DFT results

Task: estimate the DFT (LDA) result for CaLaCoNi [Amm2].
Answer: E_f -0.1 eV atom⁻¹

Task: estimate the PET-MAD-S 1.6 (machine-learned potential) result for RbNaAg2Se2 [P-3m1].
Answer: E_f -0.8 eV atom⁻¹